Simulation summary

compound  case  functional  remark  result
BAs (F-43m) with 3.12% of the B atoms replaced by Cd (1.1×10²¹ cm⁻³)  regularly spaced neutral dopants, constrained to the pristine r2SCAN cell, no SO coupling  TASK on r2SCAN geometries  not checked against measurements  shift on doping of the lowest level into which the valence band edge splits -0.950 eV; spectral weight of the lowest level into which the valence band edge splits 23 %; shift on doping of the second-lowest level into which the valence band edge splits 0.368 eV; spectral weight of the second-lowest level into which the valence band edge splits 73 %
ZnSe (F-43m) with 6.25% of the Se atoms replaced by P (1.4×10²¹ cm⁻³)  regularly spaced neutral dopants, constrained to the pristine r2SCAN cell, no SO coupling  TASK on r2SCAN geometries  not checked against measurements  shift on doping of the lowest level into which the valence band edge splits -0.567 eV; spectral weight of the lowest level into which the valence band edge splits 10 %; shift on doping of the second-lowest level into which the valence band edge splits 0.216 eV; spectral weight of the second-lowest level into which the valence band edge splits 89 %
MgZnO<sub>2</sub>(Pmc21):F_O 6.25%, 2.6×10²¹ cm⁻³  ordered alloy, periodic array of neutral dopants, site beside 2 Mg and 2 Zn, at the undoped r2SCAN lattice, site symmetry m, no spin-orbit coupling  HSE06 on r2SCAN geometries  not checked against measurements; another form is close in energy, and other methods may prefer it  shift on doping of the lowest level into which the valence band edge splits -0.497 eV; spectral weight of the lowest level into which the valence band edge splits 10 %; shift on doping of the second-lowest level into which the valence band edge splits -0.080 eV; spectral weight of the second-lowest level into which the valence band edge splits 76 %
MgZnO<sub>2</sub>(Pmc21):Si_Zn 12.5%, 2.6×10²¹ cm⁻³  ordered alloy, neutral dopants (periodic supercell), pristine r2SCAN lattice, site symmetry C<sub>s</sub>, spin-orbit coupling excluded  TASK on r2SCAN geometries  not checked against measurements; the host is distorted throughout the cell; the valence band edge is ill-defined  shift on doping of the lowest level into which the valence band edge splits -0.519 eV; spectral weight of the lowest level into which the valence band edge splits 8 %; shift on doping of the second-lowest level into which the valence band edge splits -0.453 eV; spectral weight of the second-lowest level into which the valence band edge splits 11 %; shift on doping of the third-lowest level into which the valence band edge splits -0.035 eV; spectral weight of the third-lowest level into which the valence band edge splits 45 %